formula	space group	case	method	remark	thermopower S with 1e+18 carriers/cm³ at 600 K [μV K⁻¹]	thermopower S with 1e+19 carriers/cm³ at 600 K [μV K⁻¹]	thermopower S with 1e+20 carriers/cm³ at 600 K [μV K⁻¹]	thermopower S with 1e+21 carriers/cm³ at 600 K [μV K⁻¹]
scheelite-type rubidium perrhenate	-	holes	HSE06 + SOC	The holes are so heavy that they may hop rather than move in bands, which the calculation assumes	872	674	475	278
orthorhombic BaSrMgSb$_2$	Cmc2$_1$	holes	r2SCAN + SOC	The undoped crystal's own electrons and holes change the coefficient by 10 μV/K or more up to 10¹⁸ per cm³ at 900 K, and the second set's often at heavier doping and lower temperature too. Those values hang on the gap, and on giving electrons and holes the same relaxation time. r2SCAN usually makes a gap too narrow. HSE06 gives these bands a gap of 0.87 eV	508	316	158	49
monoclinic LaTiTaO$_6$	C2	holes	r2SCAN + SOC	-	800	602	405	216
trigonal Hg$_3$SiS$_2$F$_6$	P$\bar{3}$m1	electron transport	r2SCAN + SOC	-	-546	-349	-163	-44
HgBeTe2	I-42d	electrons	r2SCAN + SOC	-	-609	-412	-223	-78
orthorhombic Hf$_2$N$_2$S	Immm	holes	HSE06 + SOC	-	573	376	189	44
rhombohedral Al$_7$S$_{10}$	R32	holes	r2SCAN + SOC	-	744	545	346	149
rhombohedral Ca$_4$PtO$_6$	R$\bar{3}$c	electron transport	r2SCAN + SOC	-	-806	-608	-410	-216
trigonal Ge$_3$TeSe$_2$	P3m1	electron transport	r2SCAN + SOC	The undoped crystal's own electrons and holes change the coefficient by 10 μV/K or more up to 10¹⁸ per cm³ at 600 K and up to 10¹⁹ at 900 K, and the second set's often at heavier doping and lower temperature too. Those values hang on the gap, and on giving electrons and holes the same relaxation time. r2SCAN usually makes a gap too narrow. HSE06 gives these bands a gap of 0.55 eV	-324	-330	-159	-86
Y6UO12	R-3	holes	HSE06 + SOC	The holes are so heavy that they may hop rather than move in bands, which the calculation assumes	831	633	434	234
triclinic PdAu$_2$F$_6$	P$\bar{1}$	electron transport	r2SCAN + SOC	The undoped crystal's own electrons and holes change the coefficient by 10 μV/K or more up to 10¹⁹ per cm³ at 600 K and up to 10²⁰ at 900 K, and the second set's often at heavier doping and lower temperature too. Those values hang on the gap, and on giving electrons and holes the same relaxation time. r2SCAN usually makes a gap too narrow. HSE06 gives these bands a gap of 1.90 eV	-420	-465	-344	-153
orthorhombic MgB$_2$C$_2$	Pnnm	holes	r2SCAN + SOC	-	601	404	222	111